DFT results

Formula & Symmetry & Functional & Result \\
\hline
BaLaSb & I4/mmm & r²SCAN+rVV10 & specific surface energy of the easiest face in its most favourable termination 0.37 J/m²; work function ϕ of the energetically favoured termination of the easiest-to-form crystal face 1.98 eV \\
Ti$_2$Rb$_9$O$_9$ & No. 2 & r²SCAN & density 3.78 g/cm³; cohesive energy 4.17 eV/atom \\